Computed values

At the RPBE on r²SCAN geometries level, dissolved Pd in TaC [Fm-3m] (rich limits set by the pure elements or spontaneous vacancies, ignoring other compounds) (remark: not checked against measurements) shows an equilibrium Ea for interstitial diffusion from the ground-state site, Ta-rich of 7.04 eV and an equilibrium Ea for interstitial diffusion from the ground-state site, C-rich of 7.30 eV.

At the DFT (r2SCAN) level, dissolved Ir in TaN [P-6m2] (rich limits set by the pure elements or spontaneous vacancies, ignoring other compounds) (remark: not checked against measurements) shows an equilibrium Ea for interstitial diffusion from the ground-state site, Ta-rich of 9.66 eV and an equilibrium Ea for interstitial diffusion from the ground-state site, N-rich of 12.31 eV.

According to PBEsol on r²SCAN geometries, solute Zn atoms in cobalt disilicide [Fm3̄m, no. 225] (element-rich limits at μi = μi(pure element) or where a vacancy formation energy reaches zero, other compounds neglected) (remark: not checked against measurements) has an equilibrium Ea for interstitial diffusion from the ground-state site, Co-rich of 3.64 eV and an equilibrium Ea for interstitial diffusion from the ground-state site, Si-rich of 3.70 eV.